When a (211) slab of InPtSn (F-43m) is calculated with r²SCAN, the surface energy is 1.01 J/m2.
We ran GGA-PBEsol on a (010) slab of Au<sub>9</sub>Ga<sub>24</sub>La<sub>4</sub> (C2/m) and found that its surface energy is 0.76 J/m2.
When the (33-1) surface of ScBO3 (C2/c) is calculated with r²SCAN, the surface energy is 0.94 J/m2.
We ran r²SCAN+rVV10 on a (100) slab of SSe<sub>8</sub> (C2) and found that its surface energy is 0.18 J/m2.
When a (20-23) slab of CaO (P6<sub>3</sub>/mmc) is calculated with r²SCAN, the surface energy is 1.17 J/m2. Measurements on CaO (Fm-3m) find a mean surface energy of 1.31 J/m² (heat of solution).
When a (120) slab of B<sub>7</sub>BeLa<sub>2</sub> (Pmc2<sub>1</sub>) is calculated with r²SCAN, the surface energy is 1.80 J/m2.
When the (10-2) surface of Sc3RuBr4 (P21/m) is calculated with r²SCAN+rVV10, the surface energy is 0.16 J/m2.
We ran r²SCAN+rVV10 on a (20-1) slab of CsF<sub>4</sub>Tl<sub>3</sub> (Pm) and found that its surface energy is 0.29 J/m2.
When a (11-20) slab of AlCrO<sub>3</sub> (P6<sub>3</sub>/mmc) is calculated with r²SCAN, the surface energy is 2.15 J/m2.
When a (116) slab of CoPd<sub>7</sub> (I4/mmm) is calculated with RPBE, the surface energy is 1.24 J/m2.
We ran r²SCAN on the (112) surface of YHf2VO8 (I-42m) and found that its surface energy is 1.38 J/m2.
When a (0001) slab of Hf<sub>4</sub>N<sub>8</sub>Sc<sub>3</sub> (R-3m) is calculated with r²SCAN+rVV10, the surface energy is 0.64 J/m2.